Simulation summary

(101)-oriented alpha-cristobalite SiO2 with a silanol number of 4.9 OH/nm2 (all single silanols), reaction O-ZnCl* + H2O → O-Zn(OH)* + HCl (co-reactant's ligand exchange; following O-H* + ZnCl2 → O-ZnCl* + HCl; the grafted Zn is bonded to one O and one OH of the surface), 1.63 nm² cell | r2SCAN+rVV10 | ZPE contribution to Ea (from the adsorbed state): -0.21 eV | ΔZPE‡ relative to the separated reactants: -0.11 eV | ZPE contribution to the adsorption energy of the intact reactant: 0.10 eV | ZPE contribution to ΔE_rxn (separated products relative to separated reactants): -0.06 eV
hydroxylated m-ZrO2(-111) surface with 2.3 nm⁻² terminal OH, 2.3 nm⁻² bridging OH and 2.3 nm⁻² H2O, reaction O-H* + Si2Cl6 → O-Si(SiCl3)Cl2* + HCl (first ligand exchange; SiCl3 = trichlorosilyl), 1.33 nm² cell | r2SCAN+rVV10 (remark: other bonds change too; the saddle covers only a later part of the step) | zero-point correction to the activation barrier (from the start of the path): -0.08 eV | ΔZPE‡ relative to the separated reactants: -0.06 eV
α-Al2O3(0001) hydroxylated to 15.3 bridging OH/nm², reaction O-H* + InCp → O-In* + CpH (first ligand exchange), 1.37 nm² cell | r2SCAN+rVV10 | ZPE contribution to Ea (from the adsorbed state): -0.15 eV | ΔZPE‡ relative to the separated reactants: -0.14 eV | ZPE contribution to the adsorption energy of the intact reactant: 0.01 eV | ZPE contribution to ΔE_rxn (separated products relative to separated reactants): -0.03 eV
2×1-reconstructed Si0.5Ge0.5(100) surface, one Cl per dimer atom, etch step (*Ge)2SiCl2 + Cl(g) → (*Ge)SiCl3 + *Ge• (Cl• breaking the Si-Ge back bond, from the Si side; once the site has reacted with 1 Cl2), at a site where one Si atom starts bonded to Cl at 2.03, Cl at 2.09, Ge at 2.37, Ge at 2.43 Å, 1.22 nm² cell | r2SCAN+rVV10 (remark: includes the strain of a crowded layer; one random arrangement of the alloy; the saddle covers only a later part of the step; the saddle may be that of another motion) | ΔE_ZPE for the barrier measured from the adsorbed state: 0.00 eV